Calculated properties

Q: What does CCSD(T)//PBE0-D3(BJ) give for the gas-phase reaction As(NMe2)3 + HF → AsF(NMe2)2 + HNMe2 (remark: not checked against measurements; the reactants first form a complex; the barrier from the reactants' complex may be much higher)?
A: The single-step enthalpy barrier at 298 K from separated reactants is 10.0 kJ/mol.

Task: estimate the LAK on r2SCAN geometries result for an O atom (bonded to 2 In and 1 Ga; 3.97 Å from the defect) at interstitial H (charge +1; as a hydroxyl; nearest metals Ga at 2.4 Å, In at 2.6 Å, In at 2.9 Å, In at 2.9 Å and In at 3.1 Å) in amorphous In-Ga-Zn-O (In:Ga:Zn = 3:2:1) (remark: such values missed their lab check; a learned potential made the glass; includes a lasting rearrangement of the glass).
Answer: NQCC C_Q for ¹⁷O 4.77 MHz

Q: What does DD-PBE0 on HSE06 geometries give for Ge_Al in wurtzite aluminum nitride (charge 0, spin 1/2, about Cs symmetry, nucleus: Al with 4 N at 1.89 to 1.90 Å, 5.22 Å from the atom with the most spin, mean of 2 alike) (remark: this charge is never the stable one; the isotropic part lacks core polarization)?
A: The isotropic component of the aluminum-27 hyperfine interaction is 10.7 MHz and the ²⁷Al dipolar hyperfine coupling b (A∥ = a_iso + 2b) is 0.40 MHz.

Task: estimate the DD-r2SCAN result for Y_Si in alpha-quartz silica (total magnetization (μB): 2 for q = +1, 1 for q = 0) (remark: it has rearranged away from the named sites; the same atoms are lower as another defect; such barriers missed their lab check, and real ones can be far lower).
Answer: Marcus barrier height for hole trapping at the defect with charge 0 0.13 eV

Task: estimate the optB88-vdW//r2SCAN+rVV10 result for the reaction OctSH → C8H17S* + H* (by S-H scission, with the H going to the surface's N; OctSH = 1-octanethiol) on bare TiN(100) surface (1.78 nm² supercell) (remark: not checked against measurements).
Answer: reaction energy from the separated reactants to the adsorbed products -1.53 eV

Q: What does PBEsol (partly with r2SCAN force constants) + T-matrix and Boltzmann transport give for Ru_C in 4H-silicon carbide (4H structure, quasi-cubic C site, q = 0, isotropic average) (remark: the same calculation in r2SCAN missed its lab check; from a small supercell, whose images affect the defect strongly)?
A: The number density of defects degrading the 300 K lattice thermal conductivity by 10% is 2.7e+18 cm⁻³ and the number density of defects degrading the 300 K lattice thermal conductivity by 50% is 4.1e+19 cm⁻³.

Q: What does ωB97M-V//ωB97X-D3(BJ) give for the gas-phase dissociation ZrCl4(AsH3) → ZrCl4 + AsH3 (remark: not checked against measurements)?
A: The bond dissociation energy (BDE) at 0 K is 0.28 eV.

Task: estimate the DFT-HSE06 result for interstitial F next to interstitial H in monoclinic ZrO2 (space group P21/c) (charge -1, spin 1/2, about C1 symmetry, nucleus: Zr with 7 O at 2.11 to 2.30 Å and 1 H at 2.43 Å, with the most spin) (remark: hardly checked against measurements for such a metal; this charge is never the stable one; much of the isotropic part may be the PAW potential's error; the isotropic part is numerically unsure by about 3 MHz; the orbital term is left out, and may be large; the isotropic part lacks core polarization).
Answer: ⁹¹Zr isotropic hyperfine coupling constant 64.3 MHz

Q: What does ωB97X-D3(BJ) give for gaseous NbCl4(NHMe)⁻ (doublet, anion of: tetrachloro(methylamido)niobium)?
A: The maximum Cl–Nb–N valence angle is 114 deg.

Task: estimate the r2SCAN-D4/SMD//B3LYP-D4 with 12 explicit outer waters result for the aqueous equilibrium [Ca(H2O)8]²⁺ + H2PO4⁻ ⇌ [Ca(H2PO4)(H2O)7]⁺ + H2O (ligand, in any protonation state: phosphate) (remark: the same calculation in ωB97M-V/SMD missed its lab check; the method's mean absolute error on like measurements is 1.9 log units).
Answer: common logarithm of the equilibrium binding constant at 25 °C -0.3

Q: What does HISS give for O-vacancy defect near the interface of an amorphous Al2O3 film on amorphous InGaZn4O7 (3-coordinated site (all Al) in a-Al2O3, 3.0 Å away from interface 2, EF at the top of the a-InGaZn4O7 valence band, μ set by molecular O2) (remark: one site in one model; not checked against measurements)?
A: The E^f (q = +1) is 3.77 eV and the E^f (q = 0) is 6.98 eV.

Task: estimate the rev-vdW-DF2 result for Pd3B (palladium boride) (space group Pnma).
Answer: maximum phonon frequency without non-analytical term correction (NAC) 532 cm⁻¹, zero-point vibrational energy 0.039 eV atom⁻¹ and vibrational entropy S_vib(298 K), per mol f.u. 122.4 J/(mol K)

Q: What does r2SCAN + T-matrix and Boltzmann transport give for interstitial Li in diamond cubic Si (space group Fd-3m) (charge +1, no free-carrier scattering, 1e20 defects/cm³) (remark: this method missed its lab check on dopants that give free carriers)?
A: The mean phonon relaxation rate due to defect scattering at 1 THz is 0.0075 ns⁻¹, the mean phonon relaxation rate due to defect scattering at 1.5 THz is 0.043 ns⁻¹, the mean phonon relaxation rate due to defect scattering at 2 THz is 0.16 ns⁻¹, the mean phonon relaxation rate due to defect scattering at 3 THz is 1.4 ns⁻¹, the mean phonon relaxation rate due to defect scattering at 4 THz is 14 ns⁻¹ and the mean phonon relaxation rate due to defect scattering at 6 THz is 37 ns⁻¹.

Q: What does r2SCAN+rVV10 give for the reaction Sn (adatom) + Ge (top layer) → Sn (top layer) + Ge (adatom) (an adatom's exchange into the top layer) on clean Ge(001)-2×1 (2.56 nm² cell) (remark: not checked against measurements)?
A: The energy change of the reaction is 0.38 eV and the reaction energy for forming the product at the most favorable site found is 0.11 eV.

Task: estimate the r2SCAN-D4//PBE0-D3(BJ) result for the gas-phase reaction CH2CCH2 → CH2CCH + H.
Answer: molar enthalpy of reaction at 298 K 363.7 kJ/mol

Q: What does r2SCAN-D4//ωB97X-D3(BJ) give for gaseous RuH2Cl⁺ (quintet, rearranged, cation of: chlorodihydridoruthenium) (remark: a ground state's spin is unsure)?
A: The ΔE_elec(triplet − quintet) is 0.20 eV.

Task: estimate the ωB97X-D3(BJ) result for gaseous CoOI⁺ (quartet, rearranged, cation of: iodooxocobalt).
Answer: zero-point vibrational energy (ZPVE) 0.087 eV

Q: What does transition-state theory on optB88-vdW//r2SCAN+rVV10 give for the reaction Mo(CO)5* + H2 → Mo(CO)5(H2) (which leaves the surface) on β-Si3N4(0001) with 6.0 OH and 6.0 NH per nm², carrying the product of Mo(CO)6 → Mo(CO)5* + CO (1.50 nm² surface unit cell, gas-phase pressure of 10 Pa) (remark: not checked against measurements; the saddle may be that of another motion; the slab has a lower form)?
A: The log10 of the site-normalized net reaction rate in s⁻¹ at 150 °C, with competing channels neglected is -2.7, the log10 of the site-normalized net reaction rate in s⁻¹ at 250 °C, with competing channels neglected is -1.3, the log10 of the site-normalized net reaction rate in s⁻¹ at 350 °C, with competing channels neglected is -0.3 and the log10 of the site-normalized net reaction rate in s⁻¹ at 450 °C, with competing channels neglected is 0.4.

Q: What does transition-state theory on rev-vdW-DF2//r2SCAN+rVV10 give for the reaction O-H* + Ru(cymene)(chd) → O-Ru(cymene)(chd·H)* (Ru(cymene)(chd) = (1,3-cyclohexadiene)(p-cymene)ruthenium) on non-crystalline Al2O3 with 7.2 surface OH groups per square nanometer (1.11 nm² surface unit cell, gas-phase pressure of 10 Pa) (remark: this method missed its lab check on sticking probabilities; a lower path may exist; crowded by its periodic images; one patch of a glass that a learned potential made; the saddle may be that of another motion; the slab has a lower form)?
A: The log10 of the rate constant of the reverse reaction in s⁻¹ at 250 °C is 10.4.

Q: What does ωB97M-V//ωB97X-D3(BJ) give for the gas-phase dissociative ionization e⁻ + B2Br4 → BBr2BBr + Br⁺ + 2 e⁻ (parent molecule: diboron tetrabromide) (remark: not checked against measurements)?
A: The thermodynamic threshold (T = 0 K) is 15.53 eV.

Task: estimate the r2SCAN+rVV10 result for a 3-layer stack of MoSi2N4 in AbBcBbA BcCaCcB AbBcBbA stacking (sites lettered from the bottom, anions in capitals).
Answer: lattice constant (fixed at the monolayer value) 2.891 Å

Task: estimate the DFT-r2SCAN result for an In atom (bonded to 5 O and 1 H; to 5 O without the defect; 1.90 Å from the defect) at interstitial H (charge -1; as H on metal; nearest metals Zn at 1.8 Å, In at 1.9 Å, Zn at 2.8 Å, Ga at 3.0 Å and Zn at 3.2 Å) in amorphous In-Ga-Zn-O (In:Ga:Zn = 1:2:1) (remark: not checked against measurements; a learned potential made the glass; usually not the lowest form at this charge; includes a lasting rearrangement of the glass; without the cell's charged background, about 0.2 eV higher per unit of positive charge; with the core hole its sign may differ).
Answer: initial-state chemical shift of the In 1s binding energy from its mean in the defect-free film -0.12 eV and In 1s binding energy shift in the initial-state approximation, relative to the same atom without the defect -0.41 eV

Q: What does r2SCAN ΔSCF on r2SCAN+rVV10 geometries give for a C atom (bonded to 3 H and Si; one of 4 alike) of intact adsorbed SiMe3(NHSiMe3) on bare Mo(110) (coverage 0.89 per nm²) (remark: not checked against measurements; the hole is probably overscreened in this small cell; a charge-transfer final state, so the main line may lie higher)?
A: The core-level C 1s binding-energy shift (relative to C bonded to 3 H and Si in gaseous SiMe3(NHSiMe3), after adding the adsorbate-free surface's work function) is 0.20 eV and the final-state (screening) part of the C 1s shift (relative to C bonded to 3 H and Si in gaseous SiMe3(NHSiMe3), after adding the adsorbate-free surface's work function) is -1.43 eV.

Task: estimate the HSE06 on r2SCAN+rVV10 geometries result for anatase TiO2 with 2 Er for Ti and 1 O vacancy in 12 formula units (lowest arrangement found, stress-free, space group P1) (remark: not checked against measurements; 4f levels left out).
Answer: computed band-gap energy 4.3 eV